Computed values

crystal, space group, method, states at the Fermi level [per eV per atom]
MgPd2CuGa2, P-3m1, r2SCAN meta-GGA, 0.28